First-principles data

When Zn₂₆FeSe₂₇ (F4̄3m, no. 216) is calculated with r²SCAN+rVV10, the largest spin moment on one atom is 3.438 μB.
When ZrVI₆ (P3̄1m, no. 162) is calculated with optB86b-vdW (remark: not the ground state), the largest spin moment on one atom is 2.430 μB.
When the (100) surface of CaNi2O5 (Pmmn) (5.4 Å film) is calculated with vdW-DF2, the largest spin moment on one atom is 0.686 μB.
When a freestanding sheet of V₂Sn₃S₁₀ (C2/m, no. 12) (2 layers thick) is calculated with DFT-r2SCAN, the largest spin moment on one atom is 1.107 μB.
We ran DFT-HSE06 on the (112̄0) surface of NiAgF₂ (R3̄m, no. 166) (film 8.7 angstroms in thickness) and found that its largest spin moment on one atom is 1.786 μB.
When the (112̄0) surface of RbMgCrBr₆ (P312, no. 149) (film 10.0 angstroms in thickness) is calculated with DFT-HSE06, the largest spin moment on one atom is 3.031 μB.
We ran DFT-PBEsol on a Te substitutional on Bi in eulytine (bismuth orthosilicate) (1/8 substitution) (remark: doubtful: the result may have an error that comes from the set-up or the analysis) and found that its largest spin moment on one atom is 0.194 μB.
We ran HISS on a freestanding sheet of Hf₂VS₄Te₂ (C2/m, no. 12) (2 layers thick) and found that its largest spin moment on one atom is 1.835 μB.
We ran r²SCAN+D3(BJ) on the (001) surface of Cu₃Nb₂O₈ (P1̄, no. 2) (film 17.3 angstroms in thickness) (remark: not the ground state) and found that its largest spin moment on one atom is 0.682 μB.
When an As substitutional on S (next to 2 Au) in LaAuS₂ (Pc, no. 7) (1/16 substitution) is calculated with DD-r²SCANH (remark: doubtful: the result may have an error that comes from the set-up or the analysis), the largest spin moment on one atom is 0.354 μB.
We ran DFT (LDA) on a neutral Sn interstitial in Sn3Pt2S10 (P-3m1) (45-atom cell) and found that its largest spin moment on one atom is 0.000 μB.
When the (100) surface of Cs₂VF₄ (I4/mmm, no. 139) (film 8.5 angstroms in thickness) is calculated with DFT-HSE06 (remark: not the ground state), the largest spin moment on one atom is 2.436 μB.